rev-vdW-DF2 predicts that the SiI₂ adsorbate on the Ni/Si-terminated NiSi(111) facet (remark: the surface itself rearranges; a bond is so stretched that an adsorbate may be little more than its pieces; some starts fell apart, so it may be short-lived) has a shortest bond from adsorbate I to surface Si of 2.53 Å, a shortest bond from adsorbate Si to surface Ni of 2.26 Å, a shortest bond from adsorbate Si to surface Si of 2.36 Å and a Si-I bond length within the adsorbate of 2.50 Å. r2SCAN+rVV10 gives SiH₂I₂ adsorbate on an unpassivated Si₀.₅Ge₀.₅(100) substrate, p(2×2) buckled-dimer reconstruction (associative (non-dissociative) adsorption at 0.82 nm⁻²) (remark: one random arrangement of the alloy; at best metastable, as a reacted form is lower in r2SCAN+rVV10) a shortest bond from adsorbate I to surface Si of 2.84 Å, a largest change in I-Si bond length on adsorption of 0.074 Å and a largest change in Si-H bond length on adsorption of -0.004 Å. rev-vdW-DF2 gives atomic I adsorbed on Si-terminated CoSi2(111) precovered with 6.3 I per nm² (cell cross-section 1.12 nm^2) a shortest bond from adsorbate I to surface Si of 2.60 Å and a shortest bond from adsorbate I to surface Co of 2.70 Å.